LiNa<sub>3</sub>S<sub>8</sub>U<sub>3</sub> (No. 166) | r²SCAN | heat of formation -1.69 eV/atom
NaAlSn2F8 (P-1) | r²SCAN | heat of formation -2.96 eV/atom
Cr<sub>2</sub>HfO<sub>8</sub>Tl (No. 13) | r2SCAN+U | heat of formation -2.14 eV/atom
Bi<sub>3</sub>Ga<sub>2</sub>In<sub>4</sub> (No. 2) | r2SCAN+rVV10 | heat of formation 0.09 eV/atom
MnS<sub>4</sub>Ta (No. 31) | r2SCAN+rVV10 | heat of formation -0.98 eV/atom
Ir<sub>5</sub>Ta<sub>4</sub>W (No. 123) | r²SCAN | heat of formation -0.57 eV/atom
KMnSe<sub>3</sub>Ti (No. 2) | r²SCAN | heat of formation -1.27 eV/atom
BaYCo4O7 (Cc) | r2SCAN+U | heat of formation -2.05 eV/atom
Na5CmO4 (Immm) | r²SCAN | heat of formation -1.89 eV/atom
CuRh<sub>6</sub>Zn (No. 12) | r²SCAN | heat of formation -0.09 eV/atom
Mg5Pd4In4 (I4/m) | r²SCAN | heat of formation -0.47 eV/atom
Au<sub>2</sub>Pd<sub>3</sub>Sb<sub>2</sub> (No. 12) | r²SCAN | heat of formation -0.23 eV/atom